Simulation summary

Task: estimate the transition-state theory on optB88-vdW//r²SCAN+rVV10 (no better than guessing on published processes) result for the initial uptake of triethylaluminium after the inhibitor (dimethylamino)trimethylsilane (100 Pa; a full layer wherever it stays) on clean Ru(0001) vs. amorphous SiO2 with 4.1 OH/nm² (at 10 Pa precursor) (remark: r2SCAN+rVV10 missed its lab check on sticking probabilities; first steps on ideal surfaces, not a film's selectivity; one patch of a glass that a learned potential made; the slab has a lower form; this approach missed its lab check on selectivity; uptake on Ru(0001) is rough; uptake on SiO2 may be too high).
Answer: log10 of the ratio of the uptake rate on Ru(0001) to that on SiO2 at 150 °C 12.6